First-principles data

According to HSE06, Ag3HfF9 (Cc, #9) has a computed band gap E_g of 1.24 eV. According to r2SCAN, Sc3Hf4Zr (Pmm2, #25) has a Sc–Sc nearest-neighbor distance of 2.87 Å, a closest Sc–Zr contact distance of 2.87 Å, a closest Hf–Zr contact distance of 2.94 Å and a closest Sc–Hf contact distance of 3.00 Å. At the r2SCAN level, Ho3Cu4Ge4 (Immm, #71) shows an occupation n_5d per Ho atom of 2.3, a holmium 5d band centre (filled states only, Fermi level at zero) of -2.84 eV, an occupation n_3d per Cu atom of 9.7, a copper 3d band centre (filled states only, Fermi level at zero) of -3.36 eV, an occupation n_4s per Ge atom of 1.4 and a germanium 4s band centre (filled states only, Fermi level at zero) of -9.05 eV. According to r2SCAN, Li3Au3In2 (R3m) has a real part of the relative permittivity at 633 nm of -11 and an Im(ε) at 633 nm of 13. At the r2SCAN+rVV10 level, C16H19IO3S (P-1, #2) shows a m_h* along b of 0.99 mₑ. At the r2SCAN+U level, NaSrCrO4 (P21/m) shows an electron effective mass m_e* at 13° from a of 8.9 mₑ, an effective electron mass in the b direction of 17 mₑ and an electron effective mass in a direction tilted 13 degrees from the perpendicular to the ab plane of 23 mₑ. At the r2SCAN+rVV10 level, CsIn3Cl8 (P-3m1, #164) shows a centre of gravity of the occupied Cl 3p states with respect to the top of the valence band of -1.97 eV. According to r2SCAN, ZrRh2In2 (P-3m1, #164) has an average Bader charge of Zr of 1.65 e, an average Bader charge of Rh of -1.17 e and an average Bader charge of In of 0.35 e.